compound; symmetry; functional; result
Gd2Cu(SO4)2(TeO3)2; P-1, #2; r2SCAN+U; "number of electrons in occupied 5d states per Gd atom 1.1; occupied Gd 5d band center relative to the valence band maximum -3.64 eV; number of electrons in occupied 4f states per Gd atom 7.1; occupied Gd 4f band center relative to the valence band maximum -2.85 eV; number of electrons in occupied 3d states per Cu atom 9.2; occupied Cu 3d band center relative to the valence band maximum -3.00 eV"
Y7Ir2S2; Imm2; r2SCAN; "number of electrons in occupied 4d states per Y atom 2.0; Y 4d-band center vs. E_F (occupied states) -2.13 eV; number of electrons in occupied 5d states per Ir atom 8.1; Ir 5d-band center vs. E_F (occupied states) -2.74 eV; number of electrons in occupied 3p states per S atom 4.7; S 3p-band center vs. E_F (occupied states) -4.85 eV"
C15H14N2O3; Cc, #9; r2SCAN+rVV10; "number of electrons in occupied 2p states per N atom 3.2; occupied N 2p band center relative to the valence band maximum -4.13 eV"
BaNi9As5; P6_3/mmc, #194; r2SCAN; "number of electrons in occupied 5p states per Ba atom 6.0; Ba 5p-band center vs. E_F (occupied states) -13.47 eV; number of electrons in occupied 3d states per Ni atom 8.9; Ni 3d-band center vs. E_F (occupied states) -2.07 eV; number of electrons in occupied 4s states per As atom 1.7; As 4s-band center vs. E_F (occupied states) -12.28 eV"